compound & space group & functional & remark & Rh$_3$P$_2$–Rh$_3$As$_2$ mixing energy (P$\bar{4}$m2 endmembers as reference) [meV per atom] \\
\hline
Rh6As3P & Fmm2 & vdW-DF-cx & doubtful: it includes the strain energy of another functional's geometry & -4.910 \\